First-principles data

compound	theory	remark	long-wavelength transverse optical (TO) phonon frequency [cm⁻¹]
beta-silver orthomolybdate	revPBE	the highest polar mode's	742